Calculated properties

r²SCAN run on Pd8 W1 [I4/mmm] finished: bulk modulus B = 204 GPa
PET-OMat-S (machine-learned potential) run on Br4 Pb1 Rb2 [C2/m] (remark: doubtful: it relaxed to a cell whose proportions differ from the given one's by over 8%) finished: bulk modulus B = 9 GPa
PET-OMat-S (machine-learned potential) run on Co3 Cu1 Ti2 [R-3m] finished: bulk modulus B = 172 GPa
PET-MAD-S 1.6 (machine-learned potential) run on Al1 B1 P2 [R3m] finished: bulk modulus B = 106 GPa